cubic strontium titanate [Pm3̄m, no. 221], Au-for-Ti substitution (AuTi) by DD-RSH-CAM => shortest Au–O separation, defect charge -3 1.97 Å, Δr(Au) from the lattice site, q = -3 1.00 Å